Calculated properties

DFT-r2SCAN gives orthorhombic AlBAs2 [I212121] a maximum distance from As to its first-shell neighbors of 2.146 Å.